DFT results

Crystal, Space group, Case, Functional, Remark, Result
Si (Fd-3m) with Te on 3.12% of the Si sites (1.5×10²¹ cm⁻³), -, "periodic array of neutral dopants, at the undoped r2SCAN lattice, no spin-orbit coupling", TASK on r2SCAN geometries, not checked against measurements, spectral weight kept by the unfolded band (at the Fermi surface) 62 %; share of the band on Te (at the Fermi surface) 14 %; share of the band on the replaced atom before doping (at the Fermi surface) 3.1 %
elementary step CHCCHCHCCH* + * → CHCCHCHC* + CH* on W(110), -, -, optB88-vdW//rev-vdW-DF2, not checked against measurements, reaction energy (each species adsorbed separately) -0.05 eV
gaseous pentacarbonyliron (Fe(CO)5), -, "C atom (bonded to O and Fe; the higher in binding energy of 2 such; one of 2 alike), isolated molecule", r2SCAN ΔSCF on r2SCAN+rVV10 geometries, -, "core-level C 1s binding energy (from the vacuum level, calibrated to one measured line) 294.26 eV; core-level C 1s binding-energy shift (relative to C bonded to 4 H in gaseous CH4) 3.42 eV; initial-state part of the C 1s shift (relative to C bonded to 4 H in gaseous CH4) 4.68 eV; final-state (screening) part of the C 1s shift (relative to C bonded to 4 H in gaseous CH4) -1.26 eV"
"cubic rocksalt (B1) AlN with magnesium and hafnium substituting 12.5% and 12.5% of the cations, respectively", -, "0 GPa, Al₃₆Mg₆Hf₆N₄₈ quasirandom supercell, single configuration", HSE06 on r2SCAN+rVV10 geometries, not checked against measurements, highest filled level relative to the wurtzite phase's (aligned at the anions) 0.01 eV; lowest empty level relative to the wurtzite phase's (aligned at the anions) -0.16 eV
bare Mo(110), -, "ordered monolayer of the phosphonic acid C18H39O3P (R-PO(OH)2 → RPO3H* + ½ H2, R = octadecyl)", rev-vdW-DF2, "not checked against measurements; a small difference, which magnifies errors", "reaction energy per added molecule (on going from 3.58 to 4.09 per nm², negative if favourable) -4.6 eV; reaction energy per added molecule (on going from 4.09 to 4.77 per nm², negative if favourable) -5.3 eV"
LaPdSn, P-62m, -, r2SCAN, -, lattice constant a 7.699 Å; lattice constant c 4.216 Å
gaseous indium tribromide (InBr3), -, "In atom (bonded to 3 Br), isolated molecular species", HSE06 ΔSCF on r2SCAN+rVV10 geometries, "its lab check passed, but lacked some of these elements; its calibration, in a metal, may not carry over", "core-level In 3d5/2 binding energy (from the vacuum level, calibrated to one measured line) 452.97 eV"
rock-salt MgO with 2 Be for Mg in 16 formula units, -, "one quasi-random cell, (111) film clamped to the lattice of NbN, space group P1, pseudocubic axes a ≤ b ≤ c", PBEsol, the same calculation in r2SCAN+rVV10 missed its lab check; r2SCAN+rVV10 missed a lab check of how strain shifts anatase's soft mode, soft-mode frequency along a 383 cm-1; soft-mode frequency along b 369 cm-1; soft-mode frequency along c 298 cm-1; soft-mode share of the ionic permittivity along a 0.08; soft-mode share of the ionic permittivity along b 0.09; soft-mode share of the ionic permittivity along c 0.10
Ga–O bond-breaking reaction of the Ga₂O₃ model cluster Ga(OH)₂(H₂O)-OGa(OH)₂(H₂O) with HO₂⁻ (O–O bond retained) in water, -, "1 M etchant, 3 more waters treated explicitly, bond from the metal to the incoming group forms first", r2SCAN-D4/SMD//B3LYP-D4, "this method missed its lab check; the change with temperature is unreliable; the metal has fewer neighbors than in many solids, so may react far more easily than its film; the metal may hold too few waters; ωB97M-V's barriers on metals are below measured ones; forms with a further bridge, which can be much lower, were left out", "log10 of the Eyring rate per bond in s⁻¹ (80 °C, 1 mol/L of etchant) 6.9"
4H-silicon carbide, -, "Fe on the Si site, 4H polytype, charge -2, spin 2, on the hexagonal site of Si, about Cs symmetry, nucleus: C with 3 Si at 1.82 to 1.83 Å and 1 Fe at 2.04 Å, 2.04 Å from the atom with the most spin", HSE06, sensitive to the k-mesh, principal ¹³C hyperfine value (smallest in size) -0.19 MHz; principal ¹³C hyperfine value (middle in size) -4.86 MHz; principal ¹³C hyperfine value (largest in size) -5.08 MHz; core-polarization part of the isotropic ¹³C hyperfine coupling -0.78 MHz
Zr(NEtMe)4 adsorbed on bare Cu(111), -, 0.67 intact molecules per nm², vdW-DF2, the same calculation in r2SCAN+rVV10 missed its lab check, adsorption energy (negative if bound) -0.92 eV
non-defect Al-O bond near the interface of a-SiO₂ covered by a-Al₂O₃, -, "0.6 Å into the amorphous Al2O3 from interface 1, total charge 0, reaction: Al-O + H2O → Al-OH + H-O", HSE06, "one path at one site in one model; the bonds that change differ from those named; an end point may not be fully relaxed; more than one step, with one saddle converged; the path dips below its end; not checked against measurements", reverse barrier 0.30 eV